{"compound": "orthorhombic SnRb2Te4", "space_group": "Pnma, orthorhombic", "method": "r2SCAN+rVV10", "volume [Å³/atom]": 39.1}